Task: estimate the r²SCAN+rVV10 result for K<sub>3</sub>Ge(OH)S<sub>3</sub>·H<sub>2</sub>O [P-1, no. 2].
Answer: net magnetization 0.00 μB/atom

Q: What does r²SCAN give for BaBrS [P2<sub>1</sub>/c, no. 14]?
A: The net magnetization is 0.00 μB/atom.

Task: estimate the DFT-LDA result for C<sub>6</sub>Nb<sub>5</sub>Zr [C2/m, no. 12].
Answer: net magnetization 0.00 μB/atom

Task: estimate the r²SCAN result for AgGdGe [P-62m, no. 189] (remark: the magnetic order is undecided).
Answer: net magnetization 0.00 μB/atom

Task: estimate the r²SCAN result for GeLaSn [Cmcm, no. 63].
Answer: net magnetization 0.00 μB/atom

Q: What does r²SCAN give for Ba<sub>4</sub>Te<sub>3</sub> [I-43d, no. 220]?
A: The net magnetization is 0.28 μB/atom.

Task: estimate the r²SCAN result for CF<sub>2</sub>GdKO<sub>3</sub> [Fddd, no. 70] (remark: the magnetic order is undecided).
Answer: net magnetization 0.88 μB/atom

Task: estimate the r²SCAN result for Mg3Au2In [Pmc21].
Answer: net magnetization 0.00 μB/atom

Q: What does HSE give for La3YTi4O14 [R-3m]?
A: The net magnetization is 0.00 μB/atom.

Q: What does r²SCAN give for P<sub>15</sub>Pd<sub>48</sub>Si [Cm, no. 8]?
A: The net magnetization is 0.00 μB/atom.

Q: What does r²SCAN+rVV10 give for IrLaSc [P4/nmm, no. 129]?
A: The net magnetization is 0.00 μB/atom.

Task: estimate the r²SCAN result for BaTi<sub>5</sub>O<sub>11</sub> (barium pentatitanate) [P2<sub>1</sub>/c, no. 14].
Answer: net magnetization 0.00 μB/atom

Task: estimate the r²SCAN+rVV10 result for As<sub>4</sub>Ba<sub>4</sub>Zr [P-43n, no. 218].
Answer: net magnetization 0.00 μB/atom

Task: estimate the r²SCAN result for Ag<sub>24</sub>CdSn<sub>7</sub> [Imm2, no. 44].
Answer: net magnetization 0.00 μB/atom

Task: estimate the r²SCAN result for YC (yttrium monocarbide) [Fm-3m, no. 225].
Answer: net magnetization 0.00 μB/atom

Task: estimate the GGA-PBEsol result for Bi<sub>3</sub>CuZr<sub>5</sub> [P6<sub>3</sub>/mcm, no. 193].
Answer: net magnetization 0.00 μB/atom